First-principles data

crystal  symmetry  system  functional  remark  result
zinc aluminum tin nitride ZnAl2SnN4  Pm, monoclinic  neutral Al-site vacancy (site 2 of 2), 32-atom supercell  PBEsol  doubtful: the moment doesn't fit the electron count, so bands are partly filled on this k-mesh  net spin moment of the cell 2.434 μB; largest spin moment on one atom 0.571 μB
HoOH  F-43m, cubic  O-site N, x_N = 12.5%  PBEsol+U  -  net spin moment of the cell 31 μB; largest spin moment on one atom 3.930 μB
ordered Mg0.5Zn1.5SiO4  Imm2, orthorhombic  Mg-site Li, 1 of 4 replaced  r2SCAN+D3(BJ)  -  net spin moment of the cell 0.967 μB; largest spin moment on one atom 0.074 μB
lead oxide Pb3O4  Pbam, orthorhombic  Pb-site Ta (site 1 of 2), 1 of 12 replaced  LDA  doubtful  net spin moment of the cell 0.333 μB; largest spin moment on one atom 0.056 μB
H-type La2Si2O7  P-1  neutral La vacancy (site 2 of 4), 44-atom cell  LDA  -  net spin moment of the cell 3.001 μB; largest spin moment on one atom 0.468 μB
hafnium zirconium vanadium nitride Hf2Zr2VN5  R-3m, rhombohedral  N-site B (next to 3 Hf and 3 Zr), 1 of 20 replaced  PBEsol  -  net spin moment of the cell 0.082 μB; largest spin moment on one atom 1.060 μB
gamma-Mg2GeO4  -  Ge-site Cu, x_Cu = 25%  PBEsol  -  net spin moment of the cell 3 μB; largest spin moment on one atom 1.012 μB
niobium aluminum carbide Nb3Al2C  P4132, cubic  Nb-site Cr, x_Cr = 8.33%  WC  doubtful: the moment doesn't fit the electron count, so bands are partly filled on this k-mesh  net spin moment of the cell 1.239 μB; largest spin moment on one atom 1.703 μB
GaAl2AsSb2  P3m1, trigonal  Al-site Sn (site 1 of 4), 1 of 16 replaced  AM05  doubtful: the moment doesn't fit the electron count, so bands are partly filled on this k-mesh  net spin moment of the cell 0.557 μB; largest spin moment on one atom 0.091 μB
sodium barium nickel oxide NaBa2Ni3O6  Fmmm, orthorhombic  neutral interstitial Na, 24-atom supercell  PBEsol  -  net spin moment of the cell 1 μB; largest spin moment on one atom 0.196 μB
VGeO4  I-4, tetragonal  neutral O-site vacancy, 30-atom supercell  r2SCAN+D3(BJ)  -  net spin moment of the cell 5 μB; largest spin moment on one atom 1.233 μB
LaMnGe  P4/nmm  neutral Ge vacancy, 24-atom cell  HSEsol  -  net spin moment of the cell 28.59 μB; largest spin moment on one atom 3.957 μB
manganese iron silicide Mn2FeSi  I4/mmm, tetragonal  neutral Fe-site vacancy, 32-atom supercell  r2SCAN  doubtful: the cells may differ in a second way, such as a distortion that only some of them made, so their differences needn't come from the stated change  net spin moment of the cell 62.72 μB
brownmillerite Sr2In2O5  Ima2, orthorhombic  Sr-site K, x_K = 25%  r2SCAN+D4  -  net spin moment of the cell 1 μB; largest spin moment on one atom 0.272 μB
sapphire (Al2O3)  -  Al-site Au, 1 of 16 replaced  PBEsol  -  net spin moment of the cell 1.999 μB; largest spin moment on one atom 0.865 μB
calcium aluminum oxide Ca2Al2O5  Ima2, orthorhombic  Ca-site Pd, x_Pd = 25%  LAK  -  net spin moment of the cell 2 μB; largest spin moment on one atom 1.350 μB
Ga5AlN6  C222  neutral N interstitial, 24-atom cell  PBEsol  -  net spin moment of the cell 1 μB; largest spin moment on one atom 0.348 μB
ordered CsNa1.5Li0.5As  Pm, monoclinic  neutral Cs-site vacancy (site 2 of 2), 32-atom supercell  r2SCAN+D4  doubtful  net spin moment of the cell 0.500 μB; largest spin moment on one atom 0.060 μB
pyrite-type GeN2  -  Ge-site Cl, 1 of 8 replaced  PBEsol  doubtful: the moment doesn't fit the electron count, so bands are partly filled on this k-mesh  net spin moment of the cell 0.776 μB; largest spin moment on one atom 0.243 μB
AgBC4N4  P-43m, cubic  Ag-site W, 1 of 4 replaced  AM05  -  net spin moment of the cell 1 μB; largest spin moment on one atom 0.140 μB
silver iron zirconium fluoride AgFeZr2F11  C2/m, monoclinic  Zr-site Sb, 1 of 4 replaced  PBEsol  -  net spin moment of the cell 9 μB; largest spin moment on one atom 3.807 μB
BiInO3  Pnma  Cd substituting for Bi, 1 in 8  r2SCAN  -  net spin moment of the cell 1 μB; largest spin moment on one atom 0.065 μB
potassium scandium chloride K3ScCl6  R-3, rhombohedral  neutral Cl-site vacancy, 30-atom supercell  WC  -  net spin moment of the cell 1 μB; largest spin moment on one atom 0.256 μB
Ca3InN3  P63/m  neutral Ca vacancy, 28-atom cell  DSH  -  net spin moment of the cell 2 μB